First-principles data

[r²SCAN] Cd15Mg2Sr2 [#166]: modulus of elasticity in shear = 23 GPa, elastic modulus = 60 GPa
[r²SCAN] InPSZn [#160]: modulus of elasticity in shear = 32 GPa, elastic modulus = 84 GPa
[r²SCAN] Ga3KMg5 [#63]: modulus of elasticity in shear = 16 GPa, elastic modulus = 42 GPa
[r²SCAN] MgTi3N4 [Cmmm]: modulus of elasticity in shear = 200 GPa, elastic modulus = 478 GPa
[r²SCAN] Sc4SiTe3 [#166]: modulus of elasticity in shear = 41 GPa, elastic modulus = 101 GPa
[r²SCAN] RuSm2 [#62]: modulus of elasticity in shear = 19 GPa, elastic modulus = 52 GPa
[r2SCAN+rVV10] AgZn2InS4 [I-42m]: modulus of elasticity in shear = 22 GPa, elastic modulus = 61 GPa
[r2SCAN+rVV10] ordered Mg0.6Hg0.4Se [#5]: modulus of elasticity in shear = 15 GPa, elastic modulus = 41 GPa
[r²SCAN] AuPt2Zn4 [#65]: modulus of elasticity in shear = 41 GPa, elastic modulus = 114 GPa
[r²SCAN] CaNi6Si4 [P-6m2]: modulus of elasticity in shear = 72 GPa, elastic modulus = 190 GPa
[r²SCAN] LiS4Sc3 [#12]: modulus of elasticity in shear = 59 GPa, elastic modulus = 144 GPa
[r²SCAN] NaPt2Se3 [#186]: modulus of elasticity in shear = 17 GPa, elastic modulus = 44 GPa
[r2SCAN+rVV10] fcc Pr [Fm-3m]: modulus of elasticity in shear = 14 GPa, elastic modulus = 38 GPa [observed: Pr (P63/mmc): shear modulus 13.5 GPa (low reliability); Pr (α-La type, P63/mmc): Young's modulus 37.3 GPa (298 K)]
[r²SCAN] Ge3Te4 [#1]: modulus of elasticity in shear = 11 GPa, elastic modulus = 29 GPa
[GGA-PBEsol] Mg4Sc5 [#139]: modulus of elasticity in shear = 26 GPa, elastic modulus = 65 GPa
[r2SCAN+rVV10] AsInS4 [#10]: modulus of elasticity in shear = 21 GPa, elastic modulus = 53 GPa
[r2SCAN+U] h-indium manganite [#185]: modulus of elasticity in shear = 69 GPa, elastic modulus = 184 GPa
[r²SCAN] L21 HfInPd2: modulus of elasticity in shear = 38.6 GPa, elastic modulus = 107 GPa
[r2SCAN+rVV10] BCa3N3 [#123]: modulus of elasticity in shear = 29 GPa, elastic modulus = 79 GPa
[r²SCAN] Ba3LaTl4 [#123]: modulus of elasticity in shear = 17 GPa, elastic modulus = 42 GPa
[r2SCAN+U] BrCrHoO4 [#2]: modulus of elasticity in shear = 27 GPa, elastic modulus = 71 GPa
[r2SCAN+rVV10] ordered Hg0.5Cd0.5S [#156]: modulus of elasticity in shear = 14 GPa, elastic modulus = 40 GPa
[r²SCAN] Sc2Si2Tc [#127]: modulus of elasticity in shear = 91 GPa, elastic modulus = 224 GPa
[r²SCAN] GaHfRu [#189]: modulus of elasticity in shear = 106 GPa, elastic modulus = 268 GPa